Calculated properties

| Crystal | System | Method | Highest occupied MO energy [eV] | LUMO energy (may be a diffuse state) [eV] | Solvation free energy (continuum model) [kJ mol⁻¹] | Dipole moment about the center of mass [D] |
|---|---|---|---|---|---|---|
| [PtBr(H2O)3]⁺(aq) | SP-4 geometry, singlet spin state | ωB97M-V/SMD//B3LYP-D4 with no outer waters | -9.437 | -0.163 | -343.7 | 10.15 |